Computed values

| compound | symmetry | case | functional | result |
|---|---|---|---|---|
| SnHfSiO6 | P2 | on the lattice of SnGeSiO6 | LDA | mean nearest-neighbour (NN) spacing 1.721 Å; mean bond length between the Hf site and its 4 nearest neighbours 1.880 Å |
| Y3Au4 | R-3, #148 | fixed Y3Pd4 cell | r2SCAN | mean nearest-neighbour (NN) spacing 2.844 Å; first-shell ⟨d⟩ at the Au site 3.069 Å |
| Ba2CoNiSe4 | P4mm, #99 | fixed Ba2CoNiS4 cell | PBE | mean nearest-neighbour (NN) spacing 2.528 Å; first-shell ⟨d⟩ at the Se site 2.360 Å |
| GaBSb2 | R3m, #160 | fixed InBSb2 cell | PBEsol | mean nearest-neighbour (NN) spacing 2.457 Å; mean bond length between the Ga site and its 4 nearest neighbours 2.670 Å |
| Ba2ZrTiO6 | Pmm2, #25 | +1.5% uniaxial deformation along [001], cell otherwise fixed | r2SCAN | mean nearest-neighbour (NN) spacing 2.149 Å; minimum first-shell distance around Ba 2.834 Å; longest center-to-vertex distance in the Ba coordination polyhedron 3.042 Å |
| RbSnF3 | Pm-3m, #221 | fixed CsSnF3 cell | PBEsol | mean nearest-neighbour (NN) spacing 2.554 Å; mean bond length between the Rb site and its 12 nearest neighbours 3.335 Å |
| Ni4AuCuSn2 | Amm2, #38 | +1% uniaxial deformation along [100], cell otherwise fixed | PBEsol | mean nearest-neighbour (NN) spacing 2.568 Å; minimum first-shell distance around Cu 2.553 Å; longest center-to-vertex distance in the Cu coordination polyhedron 2.821 Å |
| AlBiFe2O6 | R3, #146 | fixed TiBiFe2O6 cell | PBEsol | mean nearest-neighbour (NN) spacing 1.966 Å; mean bond length between the Al site and its 6 nearest neighbours 1.954 Å |
| FeCoNi2B4 | Pmm2, #25 | shear strain of +1.5% between the [100] and [010] directions | PBE | mean nearest-neighbour (NN) spacing 1.952 Å; minimum first-shell distance around Fe 2.076 Å; longest center-to-vertex distance in the Fe coordination polyhedron 2.160 Å |
| HfTi3Si4 | Pmn21, #31 | -1.5% (001) biaxial strain, out-of-plane dimension fixed | LDA | mean nearest-neighbour (NN) spacing 2.446 Å; minimum first-shell distance around Si 2.361 Å; longest center-to-vertex distance in the Si coordination polyhedron 2.852 Å |
| In5AlAs6 | P3m1, #156 | -2.25% (0001) biaxial strain, out-of-plane dimension fixed | LDA | mean nearest-neighbour (NN) spacing 2.529 Å; minimum first-shell distance around In 2.559 Å; longest center-to-vertex distance in the In coordination polyhedron 2.598 Å |
| AlBiO3 | Pm-3m, #221 | fixed TiBiO3 cell | r2SCAN | mean nearest-neighbour (NN) spacing 2.132 Å; mean bond length between the Al site and its 6 nearest neighbours 1.969 Å |
| HfZrNb2O8 | Pm | +1.5% uniaxial strain along [001], other dimensions held | PBEsol | mean nearest-neighbour (NN) spacing 2.073 Å; minimum first-shell distance around Nb 2.043 Å; longest center-to-vertex distance in the Nb coordination polyhedron 2.201 Å |
| VSeTe | - | sheet, εxx = +3%, other strain components zero, x ∥ shortest lattice vector | PBE | mean nearest-neighbour (NN) spacing 2.584 Å; separation of the outermost nuclei along the surface normal 3.497 Å; minimum first-shell distance around V 2.504 Å; longest center-to-vertex distance in the V coordination polyhedron 2.722 Å |
| TaV3O8 | Amm2, #38 | +1% uniaxial deformation along [010], cell otherwise fixed | PBEsol | mean nearest-neighbour (NN) spacing 1.821 Å; minimum first-shell distance around V 1.680 Å; longest center-to-vertex distance in the V coordination polyhedron 2.032 Å |
| BaSrTi2O6 | P4/mmm, #123 | +3.6% (110) biaxial strain, out-of-plane dimension fixed | PBEsol | mean nearest-neighbour (NN) spacing 2.169 Å; minimum first-shell distance around Ba 2.839 Å; longest center-to-vertex distance in the Ba coordination polyhedron 2.882 Å |